Simulation summary

bare Cu(111) slab, surface Cu atom (bonded to H and 9 Cu, and to Si of the adsorbate; 0.1 Å above the adsorbate-free surface's top heavy atom) beside reacted SiH3Cl (split into ClH2Si (on Cu) and H (on Cu)), adsorption density 1.14 nm⁻² by r2SCAN on r2SCAN+rVV10 geometries (remark: other products may be lower) -> Bader effective charge of copper in the ground state 0.04 e, Bader atomic charge q(Cu) in the core-hole final state, hole charge counted 0.55 e